Calculated properties

HSE06 gives Mn substituting for Li in LiH (space group R-3m) (under -2.4% of biaxial strain in the (111) plane, 1 in 27) (remark: doubtful) a calculated widest gap near the Fermi level of 2.329 eV.
PBE predicts that Sb substituting for Ge (site 1 of 2) in Ge3SiO8 (space group Cmmm) (1 in 6) has a lattice constant a of 6.343 Å, a lattice constant b of 6.382 Å, a lattice constant c of 5.853 Å, a mean distance from the doped site to its 6 nearest neighbours of 2.032 Å and a change in volume per atom of 5.698 %.